Formula; Space group; Case; Method; Volume [Å³ per atom]
Sr6CrTi5IrV11O48; P1; -; DFT-r2SCAN; 14.2
TiV4MoO9; P-1; -; DFT-HSE06; 10.3
Li2WSiN4; I-42m; -; r2SCAN+rVV10; 10.8
HfBe2C2; P-3m1; -; DFT-HSE06; 9.2
Cu2GaBi2; I4/mmm; -; DFT-r2SCAN; 21.3
Ir2(SO4)3; R-3; -; DFT-HSE06; 12.7
RuC; P-6m2; no spin; DFT-r2SCAN; 9.8
Al3RhS6; Fdd2; -; r2SCAN+D4; 17.6
NiMn4O5; I4/m; -; r2SCAN+U; 10.6
Zr8Al; I4/mmm; -; DFT-r2SCAN; 22.4
Lu2Ti2O5Se2; Cmmm; -; DFT-r2SCAN; 17.1
GeSi3C4; I-42m; -; r2SCAN+rVV10; 10.7